Crystal, Symmetry, Case, Method, Remark, Result
tetragonal Ag1 Ni1 Zr4, #124, -, BEEF-vdW, -, theoretical band gap 0.00 eV
rhombohedral Mg3 Rh1 Zn8, #160, -, optB86b-vdW, doubtful, density of states within about 0.4 eV of the Fermi level 0.232 states/eV per atom
monoclinic Hf3 S4 Te2, #12, "point defect Nb_Hf (5-fold site), 1/9 substitution", HISS, -, density of states within about 0.4 eV of the Fermi level 0.167 states/eV per atom
monoclinic Cl1 H2 La1, #12, -, HSE06+D3, -, volume 17.4 Å³/atom
tetragonal As1 Cu2 Ga1 Se4 (1 0 0) surface, #121, 5.7 Å slab, N12-SX, -, ionization energy 6.19 eV
monoclinic Sc8 Se1 Te11, #5, -, r2SCAN meta-GGA, -, hole mass (harmonic mean over directions) 0.246 m_e; energy of mixing from Sc2Te3 and Sc2Se3 in the Fddd structure 6.135 meV/atom
orthorhombic Al3 In1 Sr2 Zn4, #21, "point defect Li_Zn (site 2 of 3), 1/12 substitution", GGA-PBEsol, -, density of states within about 0.4 eV of the Fermi level 0.401 states/eV per atom
cubic Cr1 Mo3, #223, "point defect V_Cr^{0}, supercell size: 32 atoms", r2SCAN meta-GGA, -, mean outward shift of the defect site's first shell of neighbours -0.009 Å; largest shift of a host atom 0.016 Å
monoclinic Hf2 In3 Ti4, #12, "point defect O_i^{0}, 27-atom supercell, referenced to the pure elements", GGA-PBEsol, -, formation energy -4.63 eV
hexagonal La6 Ru1 Sn2 (10-10) surface, #189, 21.8 Å slab, HSE06 hybrid DFT, -, theoretical band gap 0.00 eV
orthorhombic Pd5 Pt3 Ru1, #44, -, r2SCAN meta-GGA, doubtful, net magnetic moment 0.00 μB/atom
monoclinic Hf1 Nb1 Ni1 Si2, #12, "point defect V_Hf^{0}, 30-atom supercell, referenced to the pure elements", PET-OMat-S (machine-learned potential), -, formation energy 3.37 eV
monoclinic Hg1 Se6 Sn5 (0 1 0) surface, #12, 6.3 Å slab, GGA-PBEsol, -, mean distance to the nearest neighbour 2.847 Å; distance between the film's outermost nuclei 4.007 Å; shortest distance between two atoms 2.793 Å
hexagonal Al1 B2 (10-11) surface, #191, 14.2 Å slab, r2SCAN+D3(BJ)-ATM, -, theoretical band gap 0.00 eV
C15 NbCo2, -, "point defect Be_Co, 1/16 substitution", r2SCAN meta-GGA, -, substitution energy -0.81 eV
tetragonal Ga1 Pt5 Zn4 (1 0 1) surface, #123, 5.6 Å slab, vdW-DF2, -, work function 4.88 eV
cubic Ag1 Pd1 Sr2, #225, -, GGA-PBEsol, -, lowest optical phonon at the zone centre (negative if imaginary) 53.89 cm⁻¹
In3Ga3Al2P8, P222, "B substituting for Al, 1 in 4", DFT-LDA, doubtful: it includes the strain energy of another functional's geometry, substitution energy 1.74 eV
tetragonal Cu5 Sc1 Y4, #123, -, MACE-MPA-0 (machine-learned potential), without LO-TO splitting, highest zone-center phonon frequency 172 cm-1
CuAu-ordered CuInS2, -, "point defect Bi_S, 1/16 substitution", MS0, doubtful: it includes the strain energy of another functional's geometry, substitution energy 2.16 eV
monoclinic Au1 K1 Rb1 Sb1, #11, "point defect V_Rb^{0}, supercell size: 32 atoms", MS-PBEl, -, net spin moment of the cell 0.998 μB; largest spin moment on one atom 0.066 μB
trigonal Bi4 Ge1 Se7, #164, "point defect Te_Se (site 1 of 4), 1/21 substitution", GW (G₀W₀@r2SCAN), -, theoretical widest gap near the Fermi level 0.763 eV; theoretical gap between filled and empty levels 0.763 eV
NaLi4NBr2, R-3m, "(11-20) surface, 9.5 Å film", DFT-LDA, -, ionization energy 3.73 eV
tetragonal Ba1 Ga2 Ir1 Pt1 (1 0 0) surface, #129, 4.4 Å slab, r2SCAN+SOC, -, density of states within about 0.2 eV of the Fermi level 0.622 states/eV per atom
orthorhombic Ge1 Ir4 Pb3, #25, -, GGA-PBEsol, -, density of states within about 0.4 eV of the Fermi level 0.419 states/eV per atom
rhombohedral Cd1 Mg1 Te2 (11-20) surface, #160, 4.6 Å slab, DFT-LDA, -, electron affinity 3.30 eV
triclinic Au1 Bi1 Ni3 Sn2, #1, -, GAM, -, density of states within about 0.4 eV of the Fermi level 0.504 states/eV per atom
Mg15Mn, P-6m2, "neutral Mg vacancy (site 2 of 5), 48-atom cell", BLYP, -, density of states within about 0.4 eV of the Fermi level 0.474 states/eV per atom; spin polarisation near the Fermi level -20.62 %; net spin moment of the cell 10.92 μB; largest spin moment on one atom 3.540 μB
CoNiSi, Pnma, "(110) surface, 7.3 Å film", r2SCAN meta-GGA, -, net magnetic moment 0.47 μB/atom
fergusonite CaMoO4, -, "point defect Sc_Mo, 1/4 substitution", r2SCAN meta-GGA, -, net spin moment of the cell 3 μB; largest spin moment on one atom 0.630 μB
MgCu2TiS4, I-4, -, GGA-PBEsol, doubtful, hole mass (harmonic mean over directions) 1.158 m_e
Mg2In7, P-31m, "(0001) surface, 14.4 Å film", r2SCAN meta-GGA, -, theoretical band gap 0.00 eV